Calculated properties

1. ScCu2In (P6_3/mmc, hexagonal): r²SCAN Im ε_inter at ħω = 3 eV 14, Im ε_inter at ħω = 5 eV 8.1